DFT results

4H-SiC, silicon-site beryllium paired with silicon-site titanium, 4H polytype, charge -1, spin 1/2, on the hexagonal site of Si and the quasi-cubic site of Si, about C1 symmetry, nucleus: C with 3 Si at 1.86 Å, with the most spin by HSE06 -> isotropic ¹³C hyperfine coupling a 72.0 MHz, axial ¹³C hyperfine coupling b (A∥ = a + 2b) 51.6 MHz, net spin on the atom (in its Voronoi cell) 0.561 electrons, net s spin on the atom (in its PAW sphere) 0.020 electrons, net p spin on the atom (in its PAW sphere) 0.292 electrons
diamond (C), substitutional magnesium dopant paired with a substitutional oxygen dopant, charge 0, spin 1, about Cs symmetry, nucleus: C with 4 C at 1.53 to 1.55 Å, 2.32 Å from the atom with the most spin, mean of 2 alike by r2SCAN on HSE06 geometries (remark: the ground state is unsure; in a test radical the isotropic part was over 25% off the all-electron value) -> isotropic ¹³C hyperfine coupling a 23.4 MHz, axial ¹³C hyperfine coupling b (A∥ = a + 2b) 2.71 MHz